First-principles data

CuLa2RbS4 (Cmcm); r²SCAN+rVV10; CBM effective mass: 0.79 mₑ
TlCdIBr2 (P21/m); r²SCAN+rVV10; minimum Cd–Br interatomic distance: 2.57 Å; minimum Cd–I interatomic distance: 2.74 Å; minimum Tl–Br interatomic distance: 3.38 Å
GeClF (P1); r²SCAN+rVV10; CBM effective mass: 1.60 mₑ
Mg2WIr5B2 (P4/mbm); r2SCAN; avg. Bader vol. (Mg): 5.2 Å3; avg. Bader vol. (W): 13.3 Å3; avg. Bader vol. (Ir): 19.5 Å3; avg. Bader vol. (B): 6.3 Å3
In2PdHf6 (P-62m); r2SCAN; formation energy: -0.30 eV atom⁻¹
RbTlSe2 (I4/mcm); r²SCAN+rVV10; density of states effective mass for electrons: 0.68 mₑ; N_c at 300 K: 1.4e+19 cm^-3; E_CB2 − E_CB1: 0.98 eV; hole effective mass m_p*: 1.3 mₑ; density of states effective mass of holes: 3.2 mₑ; effective density of states at the valence band edge at 300 K: 1.4e+20 cm^-3
PdLi2 (P6/mmm); r2SCAN; mass density: 4.82 g/cc
Au4LaCa (I-4m2); r2SCAN; worst-axis ρ_0λ: 25.5 ×10⁻¹⁶ Ω m²
BaFeAs2O8 (C2/m); r²SCAN+U; avg. Bader vol. (Ba): 25.0 Å3; avg. Bader vol. (Fe): 6.8 Å3; avg. Bader vol. (As): 7.9 Å3; avg. Bader vol. (O): 15.1 Å3
Al2Au4Gd3 (C2/m); r2SCAN; mean Bader charge on gadolinium atoms: 1.63 e; mean Bader charge on gold atoms: -1.91 e; mean Bader charge on aluminum atoms: 1.38 e
Ga2AgNi2 (P4/mbm); r2SCAN; mean Bader charge on nickel atoms: -0.26 e; mean Bader charge on silver atoms: -0.03 e; mean Bader charge on gallium atoms: 0.28 e
AuSbS3 (P21/c); r²SCAN+rVV10; 44 component of the elastic stiffness tensor in Voigt notation: 15.0 GPa; 55 component of the elastic stiffness tensor in Voigt notation: 15.3 GPa; 66 component of the elastic stiffness tensor in Voigt notation: 6.9 GPa; 15 component of the elastic stiffness tensor in Voigt notation: 8.4 GPa; 25 component of the elastic stiffness tensor in Voigt notation: -4.0 GPa; 35 component of the elastic stiffness tensor in Voigt notation: 1.8 GPa